Calculated properties

Q: What does harmonic transition-state theory on optB88-vdW//rev-vdW-DF2 give for the dissociation of adsorbed Ir(CH2CHCH2)3 into adsorbed Ir(CH2CHCH2)2(CH2CHCH) and H on Ir(100) (remark: the same calculation in rev-vdW-DF2 missed its lab check on barriers)?
A: The log10(kf/s⁻¹) at 200 °C is 8.5, the log10(kf/s⁻¹) at 300 °C is 9.4, the log10(kf/s⁻¹) at 400 °C is 10.1, the common logarithm of the rate constant of the back reaction in s⁻¹ per site, at 300 °C and unit coverages is -22.7 and the log10 of the fraction of gas-phase collisions with the surface that lead to reaction at 300 °C is 0.0.

Task: estimate the r²SCAN-D4//ωB97X-D3(BJ) result for the protolytic elimination of HBr from Sc(CH3O)2Br + CH3OH to form Sc(CH3O)3 in the gas phase (remark: the same calculation in ωB97M-V missed its lab check on transition metals' reaction enthalpies).
Answer: ΔH_rxn at 298 K 48.9 kJ mol⁻¹

Task: estimate the r²SCAN ΔSCF on r²SCAN+rVV10 geometries result for a C atom (bonded to 3 C) of intact adsorbed Ru(EtCp)2 on bare Pnma-NiSi(010) (shortest cell edge along b) (adsorbed at a surface density of 0.44 × 10¹⁴ per cm²) (remark: not checked against measurements; the thin slab distorts; the surface is metastable, as it has a lower form; partly dissociated, with a bond stretched by over 18%).
Answer: core-level C 1s binding-energy shift (relative to C bonded to 3 C and Ru in gaseous Ru(EtCp)2, after adding the adsorbate-free surface's work function) -1.18 eV, initial-state part of the C 1s shift (relative to C bonded to 3 C and Ru in gaseous Ru(EtCp)2, after adding the adsorbate-free surface's work function) 1.08 eV and final-state (screening) part of the C 1s shift (relative to C bonded to 3 C and Ru in gaseous Ru(EtCp)2, after adding the adsorbate-free surface's work function) -2.26 eV

Task: estimate the PBEsol ΔSCF on r²SCAN+rVV10 geometries result for a Zr atom (in C9H17N2O3Zr; bonded to 2 N and 3 C, and to O of the surface) of the adsorbed product of the step O-Zr(C5H5)(NMe2)2* + O3 → O-Zr(NMe2)2(C5H5O3)* (earlier: ZrCp(NMe2)3 binds at O-H and loses NMe2 as HNMe2) on (101) surface of α-cristobalite SiO2 with a single-silanol density of 4.9 nm⁻² (adsorbed at a surface density of 0.61 × 10¹⁴ per cm²) (remark: its lab check passed, but had no case like this; its calibration, in a metal, may not carry over; the product may have lower forms; less sure for a transition metal in a compound).
Answer: Zr 3d5/2 binding energy (referenced to the vacuum level of the adsorbate-free surface, calibrated to one measured line) 185.85 eV

Task: estimate the GGA-PBEsol result for the band of the O-H stretch of OH bonded to two La (one mode per cell) at the reacting site after the step O-H* + HfCl4 → O-HfCl3* + HCl on hydroxylated (0001) face of La2O3 in the hexagonal phase with an areal density of 10.0 OH per nm² (1.2 nm² surface cell) (remark: such values missed their lab check in r2SCAN+rVV10; one of several forms of this termination; the product may have lower forms).
Answer: harmonic vibrational wavenumber ν̃ 3720 cm-1

Task: estimate the r²SCAN-D4//ωB97X-D3(BJ) result for the oxidative addition reaction IrCl3 + H2O → IrH(OH)Cl3 in the gas phase (remark: the same calculation in ωB97M-V missed its lab check on activation energies; strong spin-orbit coupling is left out).
Answer: TS enthalpy relative to isolated reactants (triplet surface, T = 298 K) 18.1 kJ mol⁻¹

Task: estimate the HSE result for the Sc_{Al}-V_{Al} complex in AlN (charge 0, spin 3/2, about Cs symmetry, nucleus: N with 3 Al at 1.87 to 1.89 Å, with the most spin, mean of 2 alike).
Answer: a_iso(¹⁴N) 10.3 MHz, dipolar hyperfine coupling T of ¹⁴N (A∥ = A_iso + 2T) 11.5 MHz, ¹⁴N nuclear quadrupole coupling constant 5.03 MHz, η_EFG 0.03, ∫(ρ↑ − ρ↓) dV over the atom's Voronoi cell 0.760 electrons and atomic s spin population ρs (PAW sphere) 0.020 electrons

Q: What does LAK on r²SCAN geometries give for an O atom (bonded to 3 In and 1 Ga; 3.18 Å from the defect) at an O vacancy holding one H (charge +1; as H on metal; the missing O was bonded to 3 In; nearest metals In at 2.1 Å, In at 2.2 Å, In at 2.9 Å, In at 3.7 Å and In at 3.7 Å) in amorphous In-Ga-Zn oxide (In:Ga:Zn = 4:1:1) (remark: such values missed their lab check; a learned potential made the glass)?
A: The ¹⁷O QCC (C_Q) is -2.85 MHz.

Q: What does r²SCAN give for Rh interstitial in a-TiSi2O6 (q = 0, mean over supercells) (remark: a learned potential made the glass)?
A: The Bader charge on the rhodium (Rh) atom at the migration transition state is 0.35 e, the total magnetic moment at the transition state of migration is 1 Bohr magnetons, the distance from Rh to its nearest atom at the transition state of migration is 2.03 Å and the strain energy of the glass at the transition state of migration is 1.09 eV.

Q: What does DD-r²SCAN give for the N_{O}-H_{i} complex in InGaZnO4 (P2/m) (with an ordered cation distribution, O site with local environment 2 Ga + 2 Zn, mean neighbour distance 2.03 Å, net spin moment 1 μB when the charge is +1 and 0 μB when it is 0, in a metastable geometry when it is 0) (remark: one charge is never the lowest (negative U); the pair isn't bound at some charges)?
A: The ε(+/0) − Ev is 2.11 eV and the donor ionization energy (+/0) is 1.97 eV.

Q: What does r²SCAN give for an O atom (neighbours Ga at 1.95 Å (which has 4 O), Ga at 1.95 Å (4 O), In at 2.25 Å (5 O), Zn at 2.32 Å (4 O); 1.58 Å from the defect) at an O vacancy (charge +2; the missing O was bonded to 1 In, 1 Ga and 1 Zn; nearest metals Ga at 1.9 Å, Zn at 2.1 Å, In at 3.0 Å, In at 3.1 Å and In at 3.4 Å) in amorphous In-Ga-Zn oxide (In:Ga:Zn = 1:2:1) (remark: such values missed their lab check; a learned potential made the glass; the structure isn't a minimum in HSE06; includes a lasting rearrangement of the glass; the sign means little, as η is near 1)?
A: The ¹⁷O QCC (C_Q) is 3.27 MHz and the quadrupolar asymmetry is 0.96.

Q: What does HSE give for the N_{O}-Nb_{Zr} complex in baddeleyite (ZrO2) (charge -1, spin 1/2, on the O site with 4 Zr at a mean 2.21 Å, about C1 symmetry, nucleus: Zr with 6 O at 2.07 to 2.31 Å and 1 N at 2.19 Å, 3.34 Å from the atom with the most spin) (remark: hardly checked against measurements for such a metal; the isotropic part is numerically unsure by about 3 MHz; the isotropic part lacks core polarization)?
A: The a_iso(⁹¹Zr) is -5.20 MHz.

Task: estimate the LAK on r²SCAN geometries result for an O atom (bonded to 3 Ga; 3.12 Å from the defect) at an O vacancy holding one H (charge +1; as H on metal; the missing O was bonded to 3 Ga; nearest metals Ga at 1.5 Å, Ga at 1.9 Å, Ga at 3.4 Å, Ga at 3.6 Å and Ga at 3.6 Å) in In-Ga-O in the amorphous phase (In:Ga at. ratio 1:5) (remark: such values missed their lab check; a learned potential made the glass; includes a lasting rearrangement of the glass).
Answer: ¹⁷O QCC (C_Q) 6.76 MHz

Task: estimate the r²SCAN molecular dynamics result for the recoil ejection of N from the surface of initially clean Mo(110) with 3.6 N atoms added per nm² (outward normal impulse on an outermost nitrogen atom bound to the surface via 3 molybdenum neighbors, recoil energy 7.295 eV, one trajectory in a 0.84 nm² simulation cell at 0 K).
Answer: ΔE_pot at 5.59 fs 1.78 eV, ΔE_pot at 12.78 fs 4.72 eV, ΔE_pot at 24.02 fs 6.16 eV, ΔE_pot at 40.22 fs 6.65 eV and ΔE_pot at 59.87 fs 6.82 eV

Q: What does r²SCAN+rVV10 give for one hydrogen atom on suspended monolayer 1H-MoS2 with a single top-side sulfur vacancy (TS geometry for crossing the membrane)?
A: The calculated band gap at Γ for a periodic sheet of 80 atoms is 0.72 eV.

Task: estimate the LAK on r²SCAN geometries result for an O atom (bonded to 1 Ga and 2 Zn; 3.65 Å from the defect) at interstitial H (charge +1; as a hydroxyl; nearest metals Zn at 2.3 Å, Zn at 2.3 Å, Ga at 2.4 Å, Zn at 2.5 Å and Ga at 3.0 Å) in Ga-Zn-O in the amorphous phase (Ga:Zn at. ratio 1:1) (remark: such values missed their lab check; a learned potential made the glass).
Answer: ¹⁷O QCC (C_Q) 5.77 MHz

Q: What does RPBE on r²SCAN+rVV10 geometries give for (001)-oriented polar orthorhombic Hf0.5Zr0.5O2 (space group Pca2_1) between short-circuited titanium-terminated TiN(111) electrodes (8 cation planes thick, ordered alloy, rock-salt TiN strained to fit the film, abrupt single-domain model, polarization counted from cubic fluorite, with 1/2 H added for each outermost cation at its top interface) (remark: not checked against measurements)?
A: The difference in electron barrier height averaged over both contacts (upward minus downward polarisation) is 0.49 eV and the energy of the up-polarized state relative to the down-polarized state is -0.14 J m-2.

Q: What does rev-vdW-DF2 on r²SCAN+rVV10 geometries give for one Si atom on free-standing monolayer h-BN with a six-atom hole (one ring) (remark: barely checked against measurements)?
A: The E(host) + E(free atom) − E(host + atom) at the lowest-energy site is 6.65 eV and the ΔE_trap at the deepest site (relative to a pristine-sheet adatom, negative if trapped) is -5.88 eV.

Task: estimate the r²SCAN on HSE06 geometries result for Sn on Hf's site next to W on Hf's site in monoclinic HfO2 (P21/c) (charge -2, spin 1, about C1 symmetry, nucleus: O with 3 Hf at 2.15 to 2.21 Å and 1 W at 2.16 Å, 2.16 Å from the atom with the most spin).
Answer: oxygen-17 quadrupole coupling constant (QCC) -1.50 MHz and ∫(ρ↑ − ρ↓) dV over the atom's Voronoi cell 0.063 electrons

Q: What does DLPNO-CCSD(T)/CBS//B3LYP-D4 plus ωB97M-V/SMD solvation give for the aqueous cleavage of the Si-O bond of Si(OH)F2-OSiH3 (a cluster model of SiO2) by HF (no further explicit waters, etchant at 1 mol/L, an alternative to the lowest path found, associative path) (remark: this method missed its lab check)?
A: The Gibbs free energy barrier at 25 °C (largest rise from the reactants or any preceding minimum) is 112.3 kJ mol⁻¹.

Q: What does r²SCAN give for a Cd_{Si} center in Mo3Si (Pm-3n) (element-rich limits at μi = μi(pure element) or where a vacancy formation energy reaches zero, other compounds neglected) (remark: not checked against measurements)?
A: The dissolution energy of Cd from bulk Cd (Mo-rich) is 1.37 eV and the dissolution energy of Cd from bulk Cd (Si-rich) is 2.69 eV.

Q: What does r²SCAN ΔSCF on HSE06 geometries give for an N atom (bonded to 4 Ga at 1.95 to 1.97 Å; 3.2 Å from the defect's centre; 3.4 Å into the GaN from the interface) at an N vacancy (charge +1; 4.4 Å into the GaN from the interface) in a stack of SiO2 on (1-100) GaN (remark: atoms' shifts narrowly missed their lab check; one small model of the interface)?
A: The N 1s core-level shift (CLS) referenced to the same atom in the defect-free cell is 0.43 eV.

Q: What does LAK on r²SCAN geometries give for an In atom (with a share of the trapped electrons; neighbours O at 2.10, 2.10, 2.29, 2.42 and 2.51 Å; nearest metal In at 2.88 Å; 3.04 Å from the defect) at interstitial H (charge -1; as a hydroxyl; nearest metals Ga at 2.5 Å, In at 2.6 Å, In at 2.7 Å, In at 3.0 Å and In at 3.2 Å) in amorphous oxide with a metal composition of In:Ga:Zn = 2:3:1 (remark: such values missed their lab check, which had only other elements; a learned potential made the glass; it may ionize in a larger cell; metals trap two of the electrons, and in HSE06 such forms are almost never as stable as charge +1; the sign means little, as η is near 1)?
A: The indium-115 quadrupolar coupling C_Q is 260 MHz and the quadrupolar asymmetry is 0.91.

Task: estimate the RPBE result for gallium at the [1-10] tilt Σ11 (113) symmetric coincidence-site-lattice grain boundary in FCC Al (1 solute atom per 0.93 nm²) (remark: the same calculation in r2SCAN missed its lab check).
Answer: lowest segregation energy, referenced to a substitutional site in bulk Al (negative values favour segregation) -0.10 eV